Compound	Symmetry	System	Theory	Remark	Result
p-chloranil (C6Cl4O2)	-	at 1.5 GPa	DD-PBE0	-	theoretical smallest direct gap 3.389 eV
CaSe2O5	No. 15	-	PBEsol	-	formation energy -1.54 eV per atom
Al2NP	No. 160	at 4 GPa	r2SCAN	-	volume 14.5 Å³ per atom
Zn2In2S2Se3	No. 164	-	rev-vdW-DF2	-	theoretical band gap 0.22 eV
C12H12N2Te2	No. 2	+3% uniaxial strain along [001], other dimensions held	r2SCAN+rVV10	-	mean electron effective mass 1.16 electron masses
CaS2	No. 33	-	HSE06	doubtful	hole mass (harmonic mean over directions) 0.733 m_e
Mg2SbAs3	Cmc21	at 1.5 GPa	MACE-MPA-0 (machine-learned potential)	-	volume 27.7 Å³ per atom
SnAu2SbBi2	Cm	at 4 GPa	HSE06	doubtful: it relaxed to a cell whose proportions differ from the given one's by over 8%	theoretical band gap 0.00 eV
La3Y2LuO9	No. 156	-	r2SCAN	-	volume 14.8 Å³ per atom
MnAlSbS	R3m	-	SCAN	not the ground state; doubtful: it includes the strain energy of another functional's geometry	formation energy -0.57 eV per atom
Au2GeSe3	No. 44	-	HSE06	doubtful: it includes the strain energy of another functional's geometry	formation energy -0.07 eV per atom
AlSc2InN4	No. 10	-	WC	-	mean electron effective mass 0.50 electron masses
SrBiO3	No. 14	-	mBJ	-	theoretical smallest direct gap 1.580 eV
CaOsF6	R-3m	-	r2SCAN	-	volume 12.5 Å³ per atom
Ag2HgSnS2Se2	No. 42	-	r2SCAN+D3(BJ)	doubtful	extinction coefficient at 589 nm 0.761
Ag5Al4	No. 71	-1.2% biaxial strain in the (010) plane	PBEsol	-	theoretical band gap 0.00 eV
BaSrNiVO6	F-43m	-	TM	-	density of states within about 0.2 eV of the Fermi level 0.143 states/eV per atom; spin polarisation near the Fermi level 97.75 %; largest spin moment on one atom 0.969 μB
MgHg5Te6	P3m1	-	PBEsol+D3(BJ)	-	volume 32.5 Å³ per atom
LaHg2Cd	No. 225	-	LDA	doubtful	density of states within about 0.2 eV of the Fermi level 0.361 states/eV per atom; mean Fermi velocity 9.950 10⁵ m/s
LiScPb2O6	R3	-	r2SCAN	doubtful	hole mass (harmonic mean over directions) 2.740 m_e
Fe6BSi2	P-62m	-	r2SCAN	-	formation energy -0.27 eV per atom
YLuAl2O6	P-3m1	-1% uniaxial strain along [1-100]	revTPSS	-	volume 11.4 Å³ per atom
HgAlBSnO6	No. 146	-	PBEsol	-	mean electron effective mass 0.31 electron masses
Na2SrSe2	P-3m1	-	PBEsol	-	static dielectric constant 9.3